Calculated properties

r²SCAN+rVV10 run on fluorosilicate glass (SiOF) with 7% F (modelled as Si36F8O68), one NH3 molecule, at one cell's lowest site, centred 2.16 Å from the nearest atom of the undisturbed glass, closest contact H to F 2.01 Å, at rest (remark: the glass is a bond-switching model) finished: 7th highest harmonic normal-mode frequency of the gas species with the glass network fixed = 750 cm⁻¹, 8th highest harmonic normal-mode frequency of the gas species with the glass network fixed = 720 cm⁻¹, 9th highest harmonic normal-mode frequency of the gas species with the glass network fixed = 340 cm⁻¹, 10th highest harmonic normal-mode frequency of the gas species with the glass network fixed = 240 cm⁻¹, 11th highest harmonic normal-mode frequency of the gas species with the glass network fixed = 210 cm⁻¹, 12th highest harmonic normal-mode frequency of the gas species with the glass network fixed = 200 cm⁻¹